Simulation summary

Calculations on a parallel bilayer of MoS2 in AbA BcB stacking (at +1% biaxial strain, sites lettered from the bottom, anions in capitals) with rev-vdW-DF2 (remark: not checked against measurements) yield a valence band maximum relative to the vacuum above of -5.672 eV and a conduction band minimum relative to the vacuum above of -4.635 eV.

With rev-vdW-DF2, we obtain for a stack of MoS2, WS2 and WS2 (bottom to top) in AbA BaB CbC stacking (stacking written from the bottom layer up, anion sites capitalized, lattice mismatch fully accommodated by strain) (remark: not checked against measurements) a valence band maximum relative to the vacuum above of -5.409 eV and a conduction band minimum relative to the vacuum above of -4.335 eV.